calcite CaCO3, +1.5% axial strain in the [0001] direction by DFT-LDA (remark: doubtful) => effective mass of electrons 1.88 mₑ
cristobalite-type BPO4 (I-4), +3% biaxial strain in the (100) plane by GLLB-SC => effective mass of electrons 0.61 mₑ
Mg3ZnO4 (Pm-3m, cubic), (001)-plane biaxial strain: -1% by r2SCAN meta-GGA => effective mass of electrons 0.31 mₑ
CaMg2Sb2 (P-3m1, trigonal), pressure: 2 GPa by DFT (PBEsol) => effective mass of electrons 0.29 mₑ
w-AlN, (0001)-plane biaxial strain: +2% by DFT (PBEsol) => effective mass of electrons 0.29 mₑ
LiZnF3 (Pm-3m, cubic) by r2SCAN meta-GGA => effective mass of electrons 0.53 mₑ
antifluorite Na2Se by AM05 => effective mass of electrons 0.24 mₑ
hexagonal La2O3 by DFT (PBEsol) (remark: doubtful) => effective mass of electrons 1.28 mₑ
InB3N4 (P-43m), +1.5% biaxial strain in the (001) plane, other dimensions held by DFT (PBEsol) => effective mass of electrons 0.95 mₑ
Cd2BeSeTe2 (I-4m2, tetragonal) by DFT (PBEsol) => effective mass of electrons 0.11 mₑ
chalcopyrite AgGaTe2 by vdW-DF-C09 (remark: doubtful: the gap is so narrow that the bands may be inverted) => effective mass of electrons 0.03 mₑ
AlNbO4 (C2/c, monoclinic) by DFT (PBEsol) (remark: doubtful) => effective mass of electrons 3.84 mₑ